Simulation summary

Cd8 O11 Rb6 (space group C2/c) by hybrid DFT (HSE06) -> calculated band gap 2.11 eV